When a surface Zn atom (bonded to 3 O, and to O of the adsorbate; 1.8 Å below the adsorbate-free surface's top heavy atom) beside intact adsorbed dicobalt hexacarbonyl tert-butylacetylene on bare amorphous InGaZnO4 (coverage 0.86 per nm²) is calculated with PBEsol ΔSCF on r²SCAN+rVV10 geometries (remark: its lab check passed, but had no case like this; one small patch, and a learned potential made the glass), the core-level Zn 2p3/2 binding-energy shift (relative to the substrate's own line) is 0.59 eV.
We ran HSE06 ΔSCF on r²SCAN+rVV10 geometries on a surface Zn atom (bonded to 3 O, and to Cl of the adsorbate; 1.3 Å below the adsorbate-free surface's top heavy atom) beside reacted SiMe3Cl (split into C3H9Si (on O) and Cl (on Zn)) on hydroxylated wurtzite ZnO(0001) (5.6 bridging OH/nm²) (adsorption density 0.92 nm⁻²) (remark: its lab check passed, but had no case like this; the slab has an unscreened polarization field; the slab's own field lowers the top's lines by roughly 0.2 eV against the substrate's; other products may be lower) and found that its core-level Zn 2p3/2 binding-energy shift (relative to the substrate's own line) is 0.41 eV.